Within HSE03, rutile CoF<sub>2</sub> (-1.6% (001) biaxial strain) is found to have a calculated VBM–CBM gap of 4.46 eV.